Calculated properties

Formula	Case	Functional	Remark	Thermochemical reaction threshold ΔE(0 K) [eV]
gas-phase ion-pair formation e⁻ + SiH3(NMe2) → SiH3⁻ + NMe2⁺ + e⁻	-	ωB97M-V//ωB97X-D3(BJ)	not checked against measurements; a ground state's spin is unsure; the ion is taken intact, though it has a lower isomer	11.21
gas-phase dissociative electron attachment e⁻ + MoO2(OEt) → MoO(OEt) + O⁻	-	r²SCAN-D4//ωB97X-D3(BJ)	not checked against measurements	5.07
P⁺ production in the gas phase through e⁻ + PO → P⁺ + O + 2e⁻	-	B2GP-PLYP-D3(BJ)//ωB97X-D3(BJ)	not checked against measurements	16.39
gas-phase ion-pair formation e⁻ + GeMeI2 → GeI2⁻ + CH3⁺ + e⁻	-	CCSD(T)//ωB97X-D3(BJ)	not checked against measurements	9.33
gas-phase DEA channel YBr2(NH2) + e⁻ → YBr2 + NH2⁻	-	CCSD(T)//ωB97X-D3(BJ)	not checked against measurements	3.65
gas-phase electron-impact dissociative ionization SeHBr + e⁻ → H⁺ + SeBr + 2e⁻	-	r²SCAN-D4//ωB97X-D3(BJ)	not checked against measurements	16.51
gas-phase DEA reaction Mo(O)HCl + e⁻ → MoHCl + O⁻	-	PBE0-D3(BJ)//ωB97X-D3(BJ)	not checked against measurements	5.04
the gas-phase dissociative electron attachment e⁻ + B(tBu)Cl2 → BCl2 + tBu⁻	-	CCSD(T)//ωB97X-D3(BJ)	not checked against measurements	4.19
reaction CF3OCF=CF2(g) + e⁻ → CF3OCFCF(g) + F⁺(g) + 2e⁻	parent molecule: perfluoro(methyl vinyl ether)	ωB97M-V//ωB97X-D3(BJ)	-	22.96
gas-phase dissociative ionization e⁻ + FeCp(CO)2 → FeCp(CO) + CO⁺ + 2 e⁻	-	PBE0-D3(BJ)//ωB97X-D3(BJ)	not checked against measurements	15.31
gas-phase dissociative ionization e⁻ + SiMe3I → SiMe2I⁺ + CH3 + 2 e⁻	-	PBE0-D3(BJ)//ωB97X-D3(BJ)	not checked against measurements	10.40
gas-phase dissociative ionization e⁻ + BMe2F → BMeF + CH3⁺ + 2 e⁻	-	PBE0-D3(BJ)//ωB97X-D3(BJ)	not checked against measurements	14.40
gas-phase electron-impact dissociative ionization SbOBr3 + e⁻ → O⁺ + SbBr3 + 2e⁻	-	B2GP-PLYP-D3(BJ)//ωB97X-D3(BJ)	not checked against measurements	16.03
the gas-phase dissociative electron attachment e⁻ + Cu(OMe)2 → Cu(OMe)⁻ + OCH3	-	r²SCAN-D4//ωB97X-D3(BJ)	not checked against measurements; the double hybrid and the other functionals disagree	1.78
gas-phase dissociative ionization e⁻ + YCl3(OMe2) → YCl3 + Me2O⁺ + 2 e⁻	-	r²SCAN-D4//ωB97X-D3(BJ)	not checked against measurements	10.85
the gas-phase dissociative electron attachment e⁻ + MgCl(OtBu) → MgCl⁻ + OtBu	-	B2GP-PLYP-D3(BJ)//ωB97X-D3(BJ)	not checked against measurements	2.68
gas-phase ion-pair formation e⁻ + Sb(OEt)2 → Sb(OEt)⁻ + OEt⁺ (rearranged) + e⁻	-	PBE0-D3(BJ)//ωB97X-D3(BJ)	not checked against measurements	7.95
gas-phase ion-pair formation e⁻ + InMe(hfac) → InMe⁺ + hfac⁻ + e⁻	hfac: hexafluoroacetylacetonato	PBE0-D3(BJ)//ωB97X-D3(BJ)	not checked against measurements	6.03
gas-phase dissociative electron attachment e⁻ + GaMe2(StBu) → GaMe(StBu) + CH3⁻	-	r²SCAN-D4//ωB97X-D3(BJ)	not checked against measurements	3.00
TeBr2⁺ + O + 2e⁻ channel in electron ionization of gaseous TeOBr2	-	PBE0-D3(BJ)//ωB97X-D3(BJ)	not checked against measurements	11.95
gas-phase DEA channel PCl2(NCO) + e⁻ → PCl2⁻ + NCO	-	r²SCAN-D4//ωB97X-D3(BJ)	not checked against measurements	2.00
the gas-phase dissociative electron attachment e⁻ + GaMe2(OPh) → GaMe2⁻ + OPh	-	ωB97M-V//ωB97X-D3(BJ)	not checked against measurements	2.48
the gas-phase ion-pair formation e⁻ + IF7 → IF6⁺ + F⁻ + e⁻	-	B2GP-PLYP-D3(BJ)//ωB97X-D3(BJ)	not checked against measurements	8.47
gas-phase dissociative ionization e⁻ + SH(OiPr) → SH⁺ + OiPr + 2 e⁻	-	B2GP-PLYP-D3(BJ)//ωB97X-D3(BJ)	not checked against measurements	12.84